Computed values

Ruthenium at the gallium position (Ru_Ga) in α-gallium nitride (charge 0, spin 1/2, about Cs symmetry, nucleus: Ru with 4 N at 2.00 to 2.04 Å, part of the defect and with the most spin) was studied in DD-PBE0 on HSE06 geometries (remark: transition-metal guests' couplings missed their lab check; the orbital term is left out, and may be large), where its isotropic ¹⁰¹Ru hyperfine coupling a equals 54.4 MHz and its axial ¹⁰¹Ru hyperfine coupling b (A∥ = a + 2b) equals 29.5 MHz.
Within r2SCAN on HSE06 geometries, Ru on Ge's site in rutile GeO2 [P42/mnm] (charge 0, spin 1, about D2h symmetry, nucleus: Ru with 6 O at 1.95 Å, part of the defect and with the most spin) (remark: transition-metal guests' couplings missed their lab check; the orbital term is left out, and may be large) is found to have an isotropic ¹⁰¹Ru hyperfine coupling a of 79.5 MHz and an axial ¹⁰¹Ru hyperfine coupling b (A∥ = a + 2b) of -17.1 MHz.